DFT results

We ran r2SCAN meta-GGA on SrPtSeO6 [P312] and found that its heat of formation is -1.35 eV/atom. When Au3Cd2 [I4/mmm] is calculated with PET-OMAD-S (machine-learned potential) (remark: doubtful: it relaxed to a cell whose proportions differ from the given one's by over 8%), the K_0 is 119 GPa. When V2Fe [Cmcm] is calculated with MACE-MPA-0 (machine-learned potential), the K_0 is 194 GPa. When TiMoS3Se [P3m1] is calculated with optPBE-vdW (remark: without LO-TO splitting), the highest-frequency Γ mode without LO–TO splitting is 404 cm-1. When Ti3BC3 [P4/mmm] (on the lattice of Sc3BC3) is calculated with GGA-PBEsol, the phonon resistivity ρ_ph perpendicular to c at room temperature is 44.62 micro-ohm cm, the e-ph resistivity at room temperature (I ∥ c) is 140.4 micro-ohm cm, the electron-phonon mass enhancement parameter λ is 0.503 and the electron mean free path (EMFP) at room temperature is 5.129 nm. When chalcopyrite LiGaSe2 is calculated with SevenNet-l3i5+D3(BJ) (machine-learned potential), the elastic modulus C44 is 23.02 GPa, the Γ-point frequency of the computational cell's topmost phonon branch is 354.1 cm-1, the VRH Poisson's ratio is 0.326, the aggregate compressional wave velocity V_P is 3.712 km s⁻¹, the transverse elastic wave velocity in the polycrystal is 1.888 km s⁻¹ and the elastic Debye temperature θ_D is 222.3 K. When Ti3GeO8 [C222] is calculated with HSE06 hybrid DFT, the calculated band gap E_g is 4.04 eV. We ran WC on Sc2HfMn [P4/mmm] and found that its mean density of states in a window of roughly ±0.2 eV centred on E_F is 1.636 states/eV per atom, its Fermi velocity averaged over the Fermi surface is 2.085 10⁵ m/s, its DOS spin polarization near E_F is -36.92 % and its largest single-site spin moment (m_max) is 1.702 μ_B. When SrPdH6 [R-3m] (-2.25% uniaxial strain along [0001], other dimensions held) is calculated with GGA-PBEsol, the strain energy is 1.016 meV atom⁻¹ and the σ_uniaxial (tensile > 0) is -1.492 GPa. We ran GGA-PBEsol on B3P2Sb [Imm2] and found that its isotropic shear modulus μ (Hill approximation) is 128.7 GPa, its Hill-averaged Young's modulus is 297.7 GPa, its VRH Poisson's ratio is 0.156, its empirical Vickers hardness estimate is 19.44 GPa and its aggregate compressional wave velocity V_P is 8.408 km s⁻¹. When Y3PtAl3Si2 [P-62m] is calculated with GGA-PBEsol, the lowest zone-center optical phonon frequency (negative if imaginary) is 110.0 cm-1, the phonon resistivity ρ_ph perpendicular to c at room temperature is 46.58 micro-ohm cm, the e-ph resistivity at room temperature (I ∥ c) is 61.60 micro-ohm cm, the electron-phonon mass enhancement parameter λ is 0.533 and the electron mean free path (EMFP) at room temperature is 5.563 nm. We ran r2SCAN meta-GGA on CuHg2AlSe4 [I-4] (remark: without LO-TO splitting) and found that its highest-frequency Γ mode without LO–TO splitting is 351 cm-1. When Ti2InN [R-3m] (same cell size and shape as Hf2InN) is calculated with MACE-MPA-0 (machine-learned potential), the lowest zone-center optical phonon frequency (negative if imaginary) is 59.53 cm-1. When CdBe6S7 [R3m] is calculated with HSE06 hybrid DFT, the calculated band gap E_g is 2.60 eV. We ran GGA-PBEsol on WC-type MoP (+0.8% axial strain in the [1-100] direction) and found that its mean density of states in a window of roughly ±0.2 eV centred on E_F is 0.395 states/eV per atom, its Fermi velocity averaged over the Fermi surface is 6.178 10⁵ m/s, its strain energy is 0.750 meV atom⁻¹ and its σ_uniaxial (tensile > 0) is 2.275 GPa. When ordered Mg0.4Zn0.6O [I-4m2] is calculated with GGA-PBEsol, the electron effective mass m* is 0.24 m₀. We ran LAK on MgZrCo4 [F-43m] (remark: doubtful: it includes the strain energy of another functional's geometry) and found that its heat of formation is -0.12 eV/atom. When ordered In0.25Ga0.25Al0.5Sb [P-42m] is calculated with GGA-PBEsol, the elastic modulus C13 is 38.13 GPa, the elastic modulus C33 is 74.72 GPa, the elastic modulus C44 is 34.62 GPa, the VRH Poisson's ratio is 0.273, the empirical Vickers hardness estimate is 4.092 GPa and the aggregate compressional wave velocity V_P is 4.174 km s⁻¹. We ran r2SCAN meta-GGA on Y3GaInN5 [Imm2] and found that its volume per atom is 13.4 Å³ per atom. When zinc-blende CdS [F-43m] (under +1.5% shear between [110] and [001]) is calculated with PET-OMat-S (machine-learned potential), the strain energy is 0.494 meV atom⁻¹ and the σ_shear is 0.398 GPa. We ran PET-OMAD-S (machine-learned potential) on MgZn2SeTe2 [P3m1] (+3.6% axial strain in the [0001] direction) and found that its strain energy is 7.953 meV atom⁻¹ and its σ_uniaxial (tensile > 0) is 2.584 GPa. When ordered CaCd0.5Zn0.5O2 [I-42m] is calculated with GGA-PBEsol, the heat of formation is -2.03 eV/atom. We ran N12-SX on ordered CrIn0.5Ga0.5O3 [Pm] and found that its total magnetic moment per atom is 0.60 μB per atom. We ran HSE06 hybrid DFT on Lu2O2Te [P-3m1] and found that its calculated min. direct gap is 1.159 eV. We ran PET-OMAD-S (machine-learned potential) on Mo3Ir [Pm-3n] and found that its K_0 is 281 GPa. We ran GGA-PBEsol on Zr5In [P-62m] and found that its heat of formation is -0.13 eV/atom. When CoRh [Amm2] is calculated with GGA-PBEsol (remark: without LO-TO splitting), the highest-frequency Γ mode without LO–TO splitting is 270 cm-1. When NaHSe [C2] is calculated with GGA-PBEsol, the electron effective mass m* is 0.36 m₀. We ran HSE06 hybrid DFT on Pd2AgCu3 [P4/mmm] and found that its calculated band gap E_g is 0.00 eV. When ZnCdHg3STe4 [Cm] is calculated with HISS+SOC, the hole eff. mass (directional harmonic avg.) is 0.119 m₀. When Li2Ga [Cmcm] (-1% axial strain in the [010] direction) is calculated with r2SCAN meta-GGA (remark: without LO-TO splitting), the highest-frequency Γ mode without LO–TO splitting is 425 cm-1. When Ga7P2Sb5 [R3m] is calculated with GGA-PBEsol, the calculated band gap E_g is 0.00 eV.